Simulation summary

Calculations on MnFeCo3Ni3 in P4mm with LDA yield a net spin moment of 1.43 μB/atom.